First-principles data

ordered In$_{0.75}$Al$_{0.25}$Sb (space group P2/m), shear strain of +2.4% between the [100] and [010] directions
functional: PET-MAD-S 1.6 (machine-learned potential)
energy relative to the unstrained cell: 1.238 meV/atom
shear stress: 0.629 GPa